{"compound": "ordered Mg0.375Cd0.625Te", "space_group": "Pm", "system": "neutral vacant Mg site (site 3 of 3), vs. pure elements, 32 atoms/cell", "method": "r2SCAN meta-GGA", "formation enthalpy [eV]": 4.13}
{"compound": "hafnium zirconium niobium telluride HfZr2NbTe8", "space_group": "P-1", "system": "neutral vacant Te site (site 2 of 4), vs. pure elements, 24 atoms/cell", "method": "MS-PBEl", "remark": "doubtful: it includes the strain energy of another functional's geometry", "formation enthalpy [eV]": 2.26}
{"compound": "PtGeTe", "space_group": "Pca2_1", "system": "neutral vacant Te site, vs. pure elements, 24 atoms/cell", "method": "DFT (PBEsol)", "formation enthalpy [eV]": 2.32}
{"compound": "ordered MgBr0.5I1.5", "space_group": "Pm", "system": "neutral vacant I site (site 3 of 3), vs. pure elements, 24 atoms/cell", "method": "rVV10", "formation enthalpy [eV]": 3.63}
{"compound": "TaSn2S2Se4", "space_group": "P3m1", "system": "neutral Se-on-S antisite defect (next to 3 Sn), vs. pure elements, 36 atoms/cell", "method": "rVV10", "formation enthalpy [eV]": 0.32}
{"compound": "ordered Hf0.5Ti0.5Mn2", "space_group": "F-43m", "system": "neutral Hf-on-Ti antisite defect, vs. pure elements, 24 atoms/cell", "method": "MS-B86bl", "remark": "doubtful: it includes the strain energy of another functional's geometry", "formation enthalpy [eV]": -0.03}
{"compound": "intermetallic MgSc2Hf", "space_group": "R-3m", "system": "neutral Sc-on-Hf antisite defect, vs. pure elements, 36 atoms/cell", "method": "r2SCAN+rVV10", "formation enthalpy [eV]": 0.00}
{"compound": "scandium vanadium oxide ScVO4", "space_group": "P2/c", "system": "neutral vacant vanadium site, vs. pure elements, 48 atoms/cell", "method": "BLYP", "remark": "doubtful: it includes the strain energy of another functional's geometry", "formation enthalpy [eV]": 14.76}